First-principles data

Si-I, N_i–S_Si, q = +1 by DFT-r2SCAN (remark: such values missed their lab check; one k-point can split like atoms by about 0.3 eV; the frozen core may make Si's shifts 10 to 20% too large) => initial-state Si 2p binding-energy shift from the perfect crystal (one atom 1.2 Å from the defect's centre) 0.47 eV, initial-state Si 2p binding-energy shift from the perfect crystal (one atom 1.8 Å from the defect's centre) 0.09 eV, initial-state Si 2p binding-energy shift from the perfect crystal (mean over 2 atoms 3.0 Å from the defect's centre) 0.14 eV, initial-state Si 2p binding-energy shift from the perfect crystal (mean over 2 atoms 3.4 Å from the defect's centre, the lower in value of 2 sorts there) 0.05 eV, initial-state Si 2p binding-energy shift from the perfect crystal (mean over 2 atoms 3.4 Å from the defect's centre, the higher in value of 2 sorts there) 1.23 eV, initial-state Si 2p binding-energy shift from the perfect crystal (one atom 4.0 Å from the defect's centre) 0.23 eV
sinoite (Si2N2O), O_N–F_O, q = -2 by DFT-r2SCAN (remark: such values missed their lab check; the frozen core may make Si's shifts 10 to 20% too large) => initial-state Si 2p binding-energy shift from the perfect crystal (one atom 1.2 Å from the defect's centre) -1.78 eV, initial-state Si 2p binding-energy shift from the perfect crystal (one atom 1.9 Å from the defect's centre) -2.36 eV, initial-state Si 2p binding-energy shift from the perfect crystal (one atom 2.2 Å from the defect's centre) -2.39 eV, initial-state Si 2p binding-energy shift from the perfect crystal (one atom 2.8 Å from the defect's centre) -1.72 eV, initial-state Si 2p binding-energy shift from the perfect crystal (one atom 3.2 Å from the defect's centre) -1.38 eV
α-quartz SiO2, Ga_Si–As_Si, q = 0 by DFT-r2SCAN (remark: such values missed their lab check) => initial-state Si 2p binding-energy shift from the perfect crystal (one atom 4.4 Å from the defect's centre) -0.60 eV, initial-state O 1s binding-energy shift from the perfect crystal (one atom 4.6 Å from the defect's centre) -0.21 eV
beta-Si3N4 (space group P63/m), Al on Si's site next to interstitial H, charge 0 by DFT-r2SCAN (remark: such values missed their lab check) => initial-state Si 2p binding-energy shift from the perfect crystal (one atom 3.9 Å from the defect's centre) -0.28 eV
4H-SiC, V_C–B_Si, 4H phase, q = -1, C and Si lattice sites with 4 C–Si distances of 1.88–1.90 Å and 4 Si–C distances of 1.88–1.89 Å, respectively by DFT-r2SCAN (remark: such values missed their lab check; the frozen core may make Si's shifts 10 to 20% too large) => initial-state Si 2p binding-energy shift from the perfect crystal (one atom 2.3 Å from the defect's centre) -0.14 eV, initial-state Si 2p binding-energy shift from the perfect crystal (one atom 2.5 Å from the defect's centre, the lower in value of 2 sorts there) -1.11 eV, initial-state Si 2p binding-energy shift from the perfect crystal (one atom 2.5 Å from the defect's centre, the higher in value of 2 sorts there) -0.58 eV, initial-state Si 2p binding-energy shift from the perfect crystal (mean over 2 atoms 3.1 Å from the defect's centre, the lower in value of 2 sorts there) -0.34 eV, initial-state Si 2p binding-energy shift from the perfect crystal (one atom 3.1 Å from the defect's centre, the higher in value of 2 sorts there) -0.31 eV, initial-state Si 2p binding-energy shift from the perfect crystal (mean over 3 atoms 3.7 Å from the defect's centre) -0.16 eV